{"formula": "InZnPd", "sg": "Pnma", "xc": "r2SCAN+rVV10", "shear modulus [GPa]": 43, "Young's modulus [GPa]": 116}